Relaxed structures from a DFT study of interstitial O near the interface of Al2O3 on Si(001)

They can include metastable forms and reference structures, such as a clean host or a free molecule. Learned potentials proposed many of the starting structures, and made any amorphous part.

A periodic cell (Al54H4O94Si104, charge +1, net moment 1 μB), relaxed in r2SCAN:
256
Lattice="10.8885 0 0 0 10.8885 0 0.0498 0.3116 31.9149" pbc="T T T"
O 4.035 7.026 0.193
Si 2.793 3.485 0.335
Si 8.374 2.569 0.529
Si 0.242 5.38 0.509
Si 5.986 10.423 0.469
Si 5.177 5.913 0.578
Si 7.702 8.737 0.611
Si 10.64 0.372 0.693
O 2.259 1.993 0.712
Si 3.019 8.162 0.783
Si 6.866 1.323 1.821
Si 9.596 4.162 1.827
Si 1.364 6.94 1.901
Si 6.838 6.97 1.858
Si 9.448 9.636 1.86
Si 1.397 1.373 1.993
Si 4.139 4.345 1.993
Si 4.299 9.658 1.981
Si 5.51 2.804 3.141
Si 8.233 5.564 3.154
Si 0.007 8.312 3.206
Si 2.845 0.082 3.288
Si 8.207 0.12 3.325
Si 0.066 2.864 3.271
Si 2.719 5.62 3.333
Si 5.546 8.259 3.363
Si 6.863 4.189 4.523
Si 4.159 1.509 4.604
Si 9.601 1.49 4.63
Si 9.554 6.931 4.578
Si 1.406 9.635 4.594
Si 1.396 4.222 4.659
Si 4.118 6.941 4.671
Si 6.884 9.632 4.699
Si 5.507 5.537 5.941
Si 0.069 0.119 5.969
Si 5.498 0.14 5.996
Si 2.778 2.845 5.978
Si 8.216 2.866 5.951
Si 0.03 5.593 5.983
Si 2.754 8.3 6
Si 8.239 8.266 6.016
Si 1.415 1.48 7.339
Si 6.869 1.503 7.339
Si 4.143 4.208 7.319
Si 9.561 4.221 7.334
Si 6.846 6.902 7.335
Si 4.117 9.665 7.346
Si 9.606 9.653 7.337
Si 1.404 6.939 7.353
Si 2.757 0.12 8.719
Si 8.238 0.128 8.694
Si 0.035 2.843 8.693
Si 5.493 2.864 8.694
Si 2.786 5.566 8.69
Si 8.21 5.568 8.715
Si 0.059 8.31 8.714
Si 5.485 8.283 8.693
Si 4.13 1.495 10.03
Si 1.406 4.211 10.03
Si 9.568 6.963 10.047
Si 6.868 9.649 10.035
Si 9.572 1.487 10.087
Si 6.852 4.209 10.069
Si 4.137 6.92 10.07
Si 1.397 9.656 10.098
Si 5.523 0.158 11.371
Si 2.748 2.83 11.393
Si 0.046 5.594 11.376
Si 2.764 8.273 11.434
Si 8.213 8.303 11.445
Si 0.028 0.12 11.484
Si 8.179 2.838 11.453
Si 5.533 5.589 11.454
Si 4.159 4.156 12.702
Si 9.542 4.274 12.713
Si 4.183 9.671 12.678
Si 1.403 1.502 12.808
Si 6.826 1.465 12.84
Si 1.378 6.913 12.786
Si 6.902 6.947 12.854
Si 9.515 9.668 12.856
Si 2.814 5.499 14.032
Si 10.84 2.921 14.075
Si 5.529 8.409 14.12
Si 2.852 10.975 14.074
Si 5.441 2.84 14.187
Si 8.271 5.553 14.242
Si 10.872 8.256 14.178
Si 8.143 11.019 14.295
Si 4.151 6.953 15.263
Si 1.44 4.162 15.383
Si 1.423 9.664 15.367
Si 9.488 1.641 15.532
Si 6.825 4.177 15.537
Si 4.09 1.452 15.573
Si 9.593 6.926 15.689
Si 6.758 9.673 15.734
Si 0.436 0.574 16.447
Si 2.147 2.253 16.608
Si 2.667 8.131 16.627
Si 5.681 5.884 16.66
Si 0.514 5.787 16.78
Si 5.577 0.423 17.133
Si 7.942 2.717 17.071
O 1.569 7.004 17.142
Si 7.971 8.086 17.054
O 6.856 6.881 17.276
O 6.949 1.378 17.526
H 4.893 5.334 17.777
O 3.596 8.723 17.787
H 0.094 0.261 17.859
O 0.422 5.026 18.216
O 2.213 2.334 18.261
O 8.518 8.744 18.409
O 8.28 3.365 18.48
O 5.166 0.373 18.754
Al 1.62 0.846 19.333
Al 1.062 3.624 19.275
O 1.517 10.024 19.262
Al 7.013 0.884 19.451
O 5.463 7.641 19.538
Al 3.755 8.266 19.453
O 8.773 0.617 19.618
O 2.504 4.673 19.587
O 0.335 2.045 19.675
O 5.415 4.716 19.821
Al 1.174 6.047 19.787
O 7.924 5.633 19.867
Al 6.257 6.175 20.013
O 2.263 7.475 19.988
Al 8.643 9.637 19.956
O 10.703 7.205 20.11
Al 7.633 3.794 20.169
O 6.578 2.312 20.323
O 6.897 10.154 20.316
Al 0.87 8.789 20.358
Al 4.43 11.07 20.456
O 2.887 1.028 20.557
Al 9.831 1.603 20.645
Al 3.907 4.435 20.58
O 0.29 4.67 20.591
Al 9.126 6.647 20.727
O 4.296 9.371 20.726
O 10.188 9.645 20.788
Al 6.047 8.676 21.001
O 8.095 8.125 21.106
O 9.07 3.136 21.169
O 4.135 3.037 21.617
O 6.076 6.697 21.744
O 5.238 0.734 21.933
O 10.641 0.944 22.049
O 3.407 5.508 22.002
Al 2.831 1.907 22.101
Al 5.847 2.515 22.076
O 6.932 4.082 22.051
O 1.381 9.229 22.104
Al 10.445 4.441 22.163
O 9.089 5.687 22.241
O 1.543 3.122 22.399
Al 10.635 10.046 22.517
Al 4.643 6.505 22.738
O 6.256 9.154 22.769
O 7.355 1.696 22.921
Al 8.208 8.477 22.926
Al 6.684 10.948 22.926
Al 8.331 3.129 22.989
Al 2.184 4.657 22.992
O 0.729 5.614 23.053
Al 7.235 5.581 23.109
O 3.978 8.006 23.249
O 10 8.309 23.179
O 8.415 10.274 23.176
O 2.195 0.9 23.379
Al 2.416 8.797 23.418
Al 0.449 1.818 23.528
O 10.076 3.175 23.454
O 5.263 2.754 23.949
O 5.497 5.593 23.944
Al 10.906 6.997 23.949
O 7.654 7.139 23.948
O 7.943 4.346 24.329
Al 4.966 9.202 24.29
O 10.789 10.824 24.258
O 3.003 4.168 24.455
O 5.719 10.851 24.508
O 1.465 7.848 24.569
Al 4.773 4.243 24.703
O 3.174 9.755 24.767
Al 9.146 10.543 24.808
Al 5.065 1.455 25.091
Al 2.113 0.452 25.159
O 1.041 2.093 25.312
O 10.249 6.126 25.339
Al 8.87 5.04 25.624
Al 7.362 7.676 25.63
O 5.669 8.273 25.629
O 8.424 9.108 25.558
O 3.445 1.592 25.721
Al 2.335 3.166 25.861
O 8.476 0.692 26.075
Al 2.014 8.487 26.19
O 5.897 2.134 26.515
O 4.566 4.46 26.473
O 7.742 6.116 26.466
O 1.47 10.231 26.549
O 1.877 4.93 26.598
O 9.901 4.207 26.841
O 3.465 7.493 26.782
Al 0.297 5.746 26.88
Al 7.36 1.465 27.137
Al 3.427 5.765 27.054
O 0.763 7.521 27.101
Al 8.124 9.836 27.22
Al 5.187 8.171 27.42
O 7.227 8.338 27.601
O 2.836 3.002 27.727
Al 4.804 2.992 27.659
O 9.811 9.783 27.685
Al 9.732 2.948 28.043
Al 0.485 10.708 27.998
O 7.023 10.962 28.143
O 8.002 2.682 28.19
Al 7.61 6.655 28.185
Al 10.531 8.246 28.244
O 5.683 6.632 28.315
O 4.684 9.501 28.364
O 10.643 1.462 28.467
O 9.4 7.012 28.603
O 0.509 5.33 28.673
O 4.558 1.502 28.788
Al 1.926 4.318 28.806
O 3.347 5.386 28.844
O 5.658 3.892 28.944
Al 2.84 1.741 28.991
O 2.034 11.148 29.014
Al 5.464 10.836 29.082
O 8.005 5.275 29.298
O 0.594 9.215 29.292
Al 5.024 5.48 29.449
Al 7.325 3.692 29.524
Al 9.832 5.488 29.62
O 9.962 3.563 29.716
O 1.695 2.849 29.88
Al 0.051 2.129 30.208
Al 1.564 10.115 30.349
O 5.68 10.922 30.824
O 0.506 0.489 31.097
O 7.546 3.173 31.144
H 3.704 3.664 31.051
O 5.603 5.606 31.06
H 8.18 8.659 31.149
O 10.324 6.164 31.157
O 2.496 9.354 31.495
O 9.785 1.956 31.898
O 1.563 4.756 31.892

A periodic cell (Al54H4O94Si104, charge -1, net moment 1 μB), relaxed in r2SCAN:
256
Lattice="10.8885 0 0 0 10.8885 0 0.0498 0.3116 31.9149" pbc="T T T"
O 3.996 6.968 0.187
O 1.242 3.843 0.292
Si 8.306 2.541 0.54
Si 5.965 10.34 0.465
Si 0.206 5.116 0.589
Si 5.15 5.853 0.556
Si 7.716 8.691 0.644
Si 10.687 0.473 0.687
Si 2.959 8.086 0.779
Si 6.834 1.244 1.815
Si 4.085 4.133 1.839
Si 9.506 9.641 1.829
Si 9.47 4.102 1.919
Si 1.352 6.78 1.872
Si 6.789 6.932 1.882
Si 4.25 9.596 1.964
Si 1.355 1.454 2.098
Si 5.483 2.732 3.118
Si 8.153 5.535 3.208
Si 0.006 8.223 3.157
Si 2.817 0.059 3.255
Si 8.202 0.056 3.312
Si 2.734 5.467 3.261
Si 10.848 2.823 3.359
Si 5.495 8.216 3.372
Si 6.802 4.125 4.541
Si 4.137 1.455 4.6
Si 4.083 6.837 4.635
Si 9.532 6.897 4.577
Si 1.387 9.571 4.554
Si 9.532 1.42 4.684
Si 1.372 4.172 4.664
Si 6.859 9.583 4.691
Si 5.476 0.09 5.992
Si 2.75 2.789 5.976
Si 8.157 2.813 5.977
Si 5.466 5.48 5.952
Si 0.011 5.556 5.978
Si 2.728 8.223 5.962
Si 8.214 8.224 6.015
Si 0.049 10.935 5.959
Si 1.39 1.418 7.335
Si 4.105 4.156 7.332
Si 9.538 4.174 7.328
Si 6.824 6.85 7.334
Si 4.092 9.595 7.323
Si 9.58 9.604 7.346
Si 6.824 1.454 7.366
Si 1.377 6.899 7.357
Si 8.216 0.085 8.698
Si 0.013 2.795 8.681
Si 5.457 2.823 8.707
Si 2.757 5.525 8.691
Si 8.194 5.523 8.71
Si 5.464 8.237 8.684
Si 0.036 8.267 8.718
Si 2.741 10.948 8.702
Si 4.099 1.442 10.035
Si 1.379 4.167 10.033
Si 6.844 9.605 10.039
Si 9.553 1.448 10.092
Si 6.832 4.17 10.073
Si 4.117 6.879 10.073
Si 9.548 6.92 10.054
Si 1.378 9.615 10.101
Si 5.505 0.12 11.37
Si 2.726 2.788 11.385
Si 8.162 2.803 11.448
Si 0.028 5.558 11.375
Si 5.522 5.558 11.449
Si 2.747 8.236 11.43
Si 8.194 8.266 11.441
Si 10.904 10.976 11.482
Si 4.142 4.122 12.694
Si 9.524 4.241 12.718
Si 4.165 9.636 12.684
Si 6.813 1.429 12.844
Si 1.387 1.471 12.817
Si 1.364 6.88 12.791
Si 6.887 6.919 12.864
Si 9.501 9.632 12.858
Si 2.809 5.469 14.017
Si 10.831 2.897 14.069
Si 5.517 8.381 14.117
Si 2.839 10.947 14.071
Si 5.431 2.813 14.171
Si 8.261 5.53 14.237
Si 10.862 8.232 14.174
Si 8.136 10.991 14.292
Si 4.133 6.931 15.267
Si 1.426 4.151 15.381
Si 1.412 9.641 15.379
Si 9.484 1.621 15.536
Si 6.808 4.155 15.535
Si 4.082 1.431 15.571
Si 9.582 6.906 15.697
Si 6.746 9.649 15.742
Si 0.438 0.567 16.445
Si 2.146 2.247 16.594
Si 5.675 5.865 16.65
Si 2.659 8.111 16.619
Si 0.506 5.777 16.769
Si 7.961 8.068 17.047
Si 5.576 0.412 17.123
Si 7.941 2.71 17.053
O 1.562 6.99 17.171
O 6.849 6.855 17.295
O 6.953 1.367 17.528
H 4.88 5.318 17.765
O 3.595 8.71 17.777
H 0.111 0.269 17.865
O 0.417 5.019 18.215
O 2.22 2.341 18.253
O 8.517 8.734 18.405
O 8.278 3.365 18.466
O 5.164 0.382 18.752
Al 1.631 0.859 19.319
Al 1.074 3.634 19.263
O 1.546 10.034 19.267
Al 7.021 0.896 19.436
Al 3.76 8.283 19.445
O 5.47 7.66 19.54
O 8.784 0.629 19.616
O 2.518 4.687 19.576
O 0.347 2.058 19.672
O 5.424 4.738 19.824
Al 1.184 6.06 19.762
O 7.941 5.644 19.861
Al 8.657 9.644 19.94
Al 6.274 6.194 19.998
O 2.276 7.486 19.997
O 10.717 7.221 20.099
Al 7.651 3.804 20.155
O 6.591 2.327 20.315
O 6.912 10.163 20.301
Al 4.433 0.202 20.448
Al 0.886 8.802 20.357
O 2.889 1.048 20.557
Al 9.843 1.616 20.641
Al 3.914 4.455 20.578
O 0.309 4.687 20.588
Al 9.143 6.657 20.72
O 4.303 9.391 20.72
O 10.204 9.665 20.777
Al 6.054 8.697 20.992
O 8.117 8.137 21.101
O 9.085 3.15 21.161
O 4.146 3.051 21.607
O 6.095 6.715 21.737
O 5.258 0.751 21.919
O 10.662 0.968 22.044
O 6.95 4.103 22.043
O 3.423 5.52 22.008
Al 2.832 1.933 22.096
Al 5.861 2.535 22.067
O 1.398 9.254 22.1
Al 10.481 4.459 22.167
O 9.115 5.701 22.235
O 1.556 3.155 22.404
Al 10.65 10.073 22.509
Al 4.662 6.524 22.731
O 6.272 9.176 22.755
O 7.376 1.718 22.909
Al 8.229 8.498 22.917
Al 6.704 10.97 22.913
Al 8.349 3.156 22.979
Al 2.206 4.676 23.017
O 0.755 5.644 23.055
Al 7.251 5.606 23.105
O 3.995 8.024 23.241
O 10.022 8.335 23.162
O 8.431 10.294 23.167
O 2.207 0.929 23.38
Al 2.441 8.832 23.412
O 10.093 3.191 23.452
Al 0.466 1.829 23.551
O 5.282 2.777 23.93
O 5.516 5.609 23.933
Al 0.044 7.034 23.941
O 7.679 7.165 23.946
O 10.797 10.864 24.25
O 7.962 4.377 24.32
Al 4.991 9.229 24.277
O 3.015 4.192 24.483
O 5.748 10.877 24.492
O 1.481 7.897 24.566
Al 4.793 4.259 24.702
O 3.214 9.8 24.737
Al 9.159 10.584 24.803
Al 5.103 1.483 25.087
Al 2.167 0.488 25.171
O 1.084 2.113 25.333
O 10.276 6.158 25.322
Al 8.89 5.073 25.616
Al 7.409 7.722 25.638
O 5.71 8.3 25.603
O 8.486 9.139 25.556
O 3.487 1.622 25.712
Al 2.397 3.155 25.935
O 8.482 0.73 26.061
Al 2.029 8.526 26.199
O 5.912 2.159 26.506
O 4.603 4.487 26.455
O 7.803 6.17 26.477
O 1.894 4.924 26.649
O 1.537 10.28 26.559
O 3.489 7.526 26.715
O 9.921 4.227 26.802
Al 0.306 5.789 26.867
Al 3.484 5.8 27.009
Al 7.364 1.487 27.141
O 0.77 7.566 27.094
Al 8.191 9.88 27.23
Al 5.215 8.208 27.389
O 7.264 8.387 27.571
Al 4.813 2.972 27.704
O 9.877 9.851 27.695
O 2.95 3.028 27.825
Al 9.716 2.986 28.017
Al 0.593 10.813 28.028
O 7.069 10.98 28.148
O 7.982 2.739 28.154
Al 7.643 6.725 28.202
O 5.713 6.687 28.29
Al 10.588 8.325 28.279
O 4.701 9.541 28.306
O 10.617 1.506 28.455
O 0.476 5.405 28.636
Al 1.934 4.402 28.672
O 9.414 7.135 28.707
O 4.66 1.526 28.831
O 3.356 5.507 28.773
O 5.667 3.953 28.94
O 2.109 0.457 29.101
Al 5.487 10.853 29.07
O 0.724 9.321 29.248
O 8.02 5.337 29.282
Al 5.02 5.538 29.426
Al 3.001 1.919 29.476
Al 7.343 3.747 29.523
Al 9.841 5.521 29.626
O 9.853 3.606 29.689
O 1.526 3.068 29.768
Al 10.907 2.224 30.175
Al 1.637 10.235 30.367
O 5.712 10.792 30.81
H 3.28 4.72 30.939
O 5.677 5.689 31.013
O 0.522 0.588 31.089
O 7.504 3.21 31.153
O 10.421 6.006 31.197
H 8.163 8.582 31.181
O 3.299 2.241 31.264
O 2.408 9.317 31.53
O 9.738 1.981 31.903
Si 2.875 3.67 31.911

A periodic cell (Al54H4O94Si104, charge -1, net moment 1 μB), relaxed in r2SCAN:
256
Lattice="10.8885 0 0 0 10.8885 0 0.0498 0.3116 31.9149" pbc="T T T"
O 4.043 7.023 0.191
Si 2.795 3.492 0.358
Si 8.379 2.569 0.544
Si 0.249 5.383 0.519
Si 5.988 10.424 0.484
Si 5.183 5.91 0.592
Si 7.704 8.74 0.632
Si 10.644 0.369 0.716
O 2.247 2.002 0.718
Si 3.028 8.158 0.792
Si 6.872 1.323 1.837
Si 9.604 4.164 1.84
Si 1.37 6.942 1.913
Si 6.84 6.968 1.875
Si 9.452 9.638 1.882
Si 1.398 1.377 2.014
Si 4.145 4.348 2.011
Si 4.301 9.658 1.994
Si 5.516 2.804 3.158
Si 8.239 5.565 3.17
Si 0.015 8.312 3.224
Si 2.849 0.085 3.302
Si 8.212 0.123 3.347
Si 0.069 2.865 3.289
Si 2.723 5.624 3.35
Si 5.547 8.259 3.379
Si 6.869 4.19 4.543
Si 4.166 1.508 4.624
Si 9.561 6.931 4.598
Si 1.412 9.637 4.614
Si 9.606 1.494 4.655
Si 1.401 4.224 4.679
Si 4.122 6.942 4.694
Si 6.887 9.632 4.719
Si 0.078 0.124 5.981
Si 5.503 0.142 6.009
Si 2.784 2.846 5.989
Si 8.217 2.868 5.967
Si 5.513 5.54 5.953
Si 0.036 5.596 5.996
Si 2.759 8.3 6.013
Si 8.245 8.266 6.028
Si 4.15 4.209 7.334
Si 1.422 1.482 7.357
Si 6.873 1.504 7.36
Si 9.568 4.223 7.35
Si 1.409 6.94 7.372
Si 6.853 6.902 7.352
Si 4.122 9.666 7.362
Si 9.613 9.656 7.351
Si 2.764 0.122 8.721
Si 8.246 0.13 8.697
Si 0.043 2.846 8.695
Si 5.498 2.865 8.697
Si 2.792 5.568 8.692
Si 8.218 5.572 8.718
Si 0.065 8.313 8.717
Si 5.491 8.284 8.693
Si 4.136 1.496 10.041
Si 1.414 4.212 10.04
Si 6.876 9.648 10.043
Si 9.582 1.489 10.096
Si 6.859 4.212 10.075
Si 4.145 6.921 10.078
Si 9.575 6.968 10.057
Si 1.403 9.66 10.106
Si 5.534 0.16 11.361
Si 2.753 2.828 11.384
Si 8.185 2.839 11.441
Si 0.055 5.602 11.367
Si 5.546 5.595 11.442
Si 2.768 8.273 11.422
Si 8.218 8.304 11.437
Si 0.04 0.127 11.478
Si 4.167 4.161 12.693
Si 9.548 4.279 12.706
Si 4.192 9.67 12.671
Si 1.413 1.506 12.815
Si 6.837 1.465 12.839
Si 1.386 6.918 12.788
Si 6.912 6.951 12.857
Si 9.525 9.668 12.854
Si 2.827 5.503 14.004
Si 10.85 2.93 14.052
Si 5.535 8.407 14.098
Si 2.862 10.975 14.053
Si 5.453 2.842 14.16
Si 8.281 5.559 14.224
Si 10.881 8.261 14.162
Si 8.155 11.024 14.28
Si 4.152 6.96 15.257
Si 1.447 4.178 15.366
Si 1.44 9.661 15.362
Si 9.503 1.651 15.524
Si 6.831 4.18 15.526
Si 4.101 1.456 15.556
Si 9.6 6.932 15.688
Si 6.767 9.668 15.721
Si 0.466 0.593 16.412
Si 2.161 2.27 16.567
Si 5.692 5.888 16.634
Si 2.673 8.127 16.609
Si 0.523 5.796 16.755
Si 7.953 2.722 17.04
Si 7.971 8.085 17.035
Si 5.591 0.419 17.092
O 1.58 7.005 17.177
O 6.856 6.879 17.306
O 6.962 1.377 17.52
H 0.152 0.302 17.842
H 4.895 5.341 17.75
O 3.59 8.727 17.787
O 2.206 2.349 18.237
O 0.425 5.033 18.208
O 8.506 8.74 18.412
O 8.275 3.352 18.473
O 5.188 0.371 18.738
Al 1.079 3.623 19.236
Al 1.62 0.851 19.281
O 1.52 10.025 19.283
Al 7.016 0.891 19.409
Al 3.738 8.279 19.444
O 8.778 0.617 19.611
O 2.52 4.678 19.568
O 5.446 7.643 19.56
O 0.349 2.052 19.681
Al 1.173 6.05 19.737
O 5.441 4.704 19.824
O 7.93 5.631 19.858
Al 8.644 9.643 19.939
Al 6.265 6.179 19.985
O 2.26 7.476 20.003
Al 7.623 3.79 20.137
O 10.701 7.205 20.099
O 6.581 2.3 20.322
O 6.903 10.171 20.331
Al 0.867 8.784 20.354
Al 4.439 11.084 20.421
O 2.893 1.039 20.521
Al 9.836 1.609 20.628
Al 3.917 4.433 20.559
O 0.315 4.67 20.582
Al 9.123 6.653 20.705
O 4.292 9.388 20.717
O 10.181 9.638 20.794
Al 6.039 8.694 20.984
O 8.089 8.123 21.101
O 9.071 3.144 21.158
O 4.137 3.041 21.612
O 6.093 6.667 21.743
O 5.221 0.738 21.929
O 3.413 5.502 21.991
O 10.623 0.945 22.05
Al 2.838 1.891 22.076
Al 5.849 2.512 22.061
O 6.932 4.073 22.051
Al 10.438 4.446 22.134
O 1.376 9.224 22.109
O 9.09 5.697 22.228
O 1.549 3.104 22.396
Al 10.635 10.046 22.512
Al 4.649 6.498 22.723
O 6.242 9.149 22.761
O 7.355 1.69 22.917
Al 8.208 8.47 22.911
Al 6.676 10.945 22.905
Al 8.33 3.128 22.972
Al 2.185 4.647 22.97
O 0.728 5.604 23.05
Al 7.231 5.583 23.088
O 3.977 7.995 23.246
O 9.998 8.305 23.183
O 8.401 10.263 23.183
O 2.198 0.892 23.366
O 10.076 3.184 23.439
Al 2.414 8.786 23.413
Al 0.456 1.834 23.504
O 5.493 5.595 23.947
Al 10.905 6.987 23.94
O 7.651 7.139 23.943
O 5.266 2.752 23.95
O 7.946 4.349 24.319
Al 4.967 9.196 24.279
O 10.789 10.814 24.259
O 3.002 4.16 24.438
O 5.711 10.847 24.498
O 1.464 7.838 24.567
Al 4.767 4.241 24.693
O 3.168 9.745 24.768
Al 9.143 10.535 24.805
Al 2.1 0.451 25.146
Al 5.06 1.451 25.086
O 1.039 2.095 25.296
O 10.248 6.124 25.338
Al 8.871 5.035 25.617
Al 7.363 7.672 25.623
O 5.671 8.273 25.628
O 8.428 9.101 25.568
O 3.438 1.589 25.719
Al 2.332 3.172 25.852
O 8.474 0.684 26.077
Al 2.016 8.486 26.183
O 5.892 2.123 26.518
O 4.556 4.449 26.468
O 7.743 6.113 26.462
O 1.466 10.23 26.549
O 1.877 4.937 26.564
O 9.9 4.199 26.837
O 3.466 7.487 26.782
Al 0.302 5.74 26.875
Al 7.359 1.459 27.139
Al 3.419 5.756 27.053
O 0.766 7.517 27.1
Al 8.125 9.83 27.225
Al 5.189 8.165 27.42
O 7.227 8.332 27.606
O 2.823 3.006 27.735
Al 4.797 2.986 27.66
O 9.811 9.777 27.695
Al 9.735 2.943 28.047
Al 0.488 10.701 28.008
O 7.023 10.958 28.147
O 8.002 2.678 28.19
Al 7.612 6.647 28.183
Al 10.536 8.239 28.247
O 5.682 6.624 28.313
O 4.69 9.499 28.361
O 10.639 1.453 28.476
O 9.406 7.001 28.595
O 0.517 5.32 28.666
O 4.55 1.496 28.785
O 3.345 5.382 28.845
O 5.658 3.888 28.941
Al 1.928 4.31 28.854
Al 2.832 1.735 28.995
O 2.033 11.137 29.02
Al 5.464 10.831 29.095
O 8.008 5.269 29.294
O 0.598 9.208 29.295
Al 7.324 3.688 29.532
Al 5.024 5.477 29.458
Al 9.838 5.481 29.624
O 9.968 3.563 29.713
O 1.687 2.832 29.891
Al 10.927 2.119 30.236
Al 1.561 10.108 30.364
O 5.685 10.923 30.829
O 0.506 0.477 31.108
O 7.561 3.168 31.144
H 3.696 3.664 31.061
O 5.607 5.605 31.063
O 10.338 6.162 31.151
H 8.181 8.668 31.165
O 2.514 9.336 31.481
O 9.794 1.954 31.893
O 1.572 4.765 31.877
